Within HSEsol, CuBC4N4 in P-43m (-4.5% uniaxial strain along [001]) is found to have an average volume per atom of 15.5 A^3/atom.